[DFT-PBEsol] triclinic Al2CrS4 (P-1): density = 3.278 g/cm³, mean distance to the nearest neighbour = 2.371 Å, lattice constant a = 3.490 Å, lattice constant b = 5.947 Å, lattice constant c = 6.577 Å, mean distance from the Al site to its 9 nearest neighbours = 2.682 Å [measured: Al2CrS4 (spinel, Fd-3m): density = 3.18 g/cm³ (X-ray density)]
[DFT-HSE06] orthorhombic GaInSrO4 (Imma): density = 5.774 g/cm³, mean distance to the nearest neighbour = 2.100 Å, lattice constant a = 6.326 Å, lattice constant b = 6.634 Å, lattice constant c = 9.214 Å, mean distance from the Sr site to its 4 nearest neighbours = 2.316 Å
[DFT-r2SCAN] rhombohedral Ti2ZnFeO6 (R3): density = 5.017 g/cm³, mean distance to the nearest neighbour = 1.920 Å, lattice constant a = 5.101 Å, lattice constant c = 13.79 Å, mean distance from the Ti site to its 6 nearest neighbours = 1.986 Å
[DFT-HSE06] BeTe (F-43m), -1.2% uniaxial strain along [110]: density = 5.123 g/cm³, mean distance to the nearest neighbour = 2.427 Å, shortest distance from Be to its first shell of neighbours = 2.427 Å, longest distance from Be to its first shell of neighbours = 2.437 Å, mean transverse strain = 0.236 % [measured: unstrained BeTe (F-43m): density = 5.09 g/cm³]
[DFT-PBEsol] SrPt2SiGe (I4mm): density = 10.19 g/cm³, mean distance to the nearest neighbour = 2.624 Å, lattice constant a = 4.309 Å, lattice constant c = 10.16 Å, mean distance from the Pt site to its 4 nearest neighbours = 2.484 Å
[DFT-r2SCAN] orthorhombic HfLuNO2 (Imma): density = 10.48 g/cm³, mean distance to the nearest neighbour = 2.113 Å, lattice constant a = 5.603 Å, lattice constant b = 8.146 Å, lattice constant c = 5.546 Å, mean distance from the Hf site to its 6 nearest neighbours = 2.100 Å
[DFT-r2SCAN] orthorhombic palladium monogermanide (Cmcm): density = 8.802 g/cm³, mean distance to the nearest neighbour = 2.571 Å, lattice constant a = 3.747 Å, lattice constant b = 6.488 Å, lattice constant c = 5.558 Å, mean distance from the Ge site to its 6 nearest neighbours = 2.571 Å
[DFT-r2SCAN] Hf3TiP4 (P-6m2), P-6m2 order with 50% unlike pairs: density = 8.484 g/cm³, mean distance to the nearest neighbour = 2.548 Å, lattice constant a = 3.625 Å, lattice constant c = 24.33 Å
[DFT-PBEsol] Rb2SrZn2S4 (C2/m): density = 3.708 g/cm³, mean distance to the nearest neighbour = 2.603 Å, lattice constant a = 15.63 Å, lattice constant b = 4.027 Å, lattice constant c = 7.893 Å, β of the conventional cell = 111.1 °
[DFT-HSE06] orthorhombic ScCuMg2S4 (Amm2): density = 2.676 g/cm³, mean distance to the nearest neighbour = 2.385 Å
[DFT-r2SCAN] rhombohedral NiCoSe3 (R-3): density = 6.960 g/cm³, mean distance to the nearest neighbour = 2.362 Å, lattice constant a = 6.059 Å, lattice constant c = 15.96 Å, mean distance from the Se site to its 4 nearest neighbours = 2.401 Å
[DFT-r2SCAN] tetragonal PdNiPt5Si2 (I-4m2): density = 13.93 g/cm³, mean distance to the nearest neighbour = 2.430 Å, lattice constant a = 3.888 Å, lattice constant c = 18.87 Å, mean distance from the Pd site to its 8 nearest neighbours = 2.713 Å